Calculated properties

compound & symmetry & system & functional & remark & result \\
\hline
orthorhombic ZrHfN2 & Pmmn, #59 & (100) facet, film thickness 4.7 Å & DFT (PBE) & doubtful: it includes the strain energy of another functional's geometry & surface energy γ 2.5 J/m² \\
AlIn3As2Sb2 & Fmm2 & - & DFT (PBE) & - & atomic volume 32 Å³/atom \\
delafossite CuInO2 & R-3m & (11-20) surface, 6.7 Å film & LDA+U & - & electron affinity χ 4.9 eV \\
tetragonal Pd2SrAs2 & I4/mmm, #139 & neutral palladium vacancy, supercell size: 25 atoms, reference: pure elements & DFT (PBEsol) & doubtful: it includes the strain energy of another functional's geometry & E_f 1.0 eV \\
orthorhombic gallium niobate & Pmc21, #26 & neutral oxygen vacancy (site 2 of 4), supercell size: 24 atoms, reference: pure elements & DFT (PBE) & doubtful: it includes the strain energy of another functional's geometry & E_f 5.5 eV \\
Ge5C & P3m1 & neutral C vacancy, 24-atom cell, Ge-rich & PET-MAD-S 1.6 (machine-learned potential) & - & E_f 1.1 eV \\
trigonal Ga3InAl2Sb6 & P31m, #157 & (10-10) facet, film thickness 13.1 Å & DFT (PBEsol) & - & electron affinity χ 4.0 eV \\
BaCd2P2 & P-3m1 & (11-20) surface, 6.7 Å film & DFT (PBE) & - & valence band maximum below the vacuum level 3.8 eV \\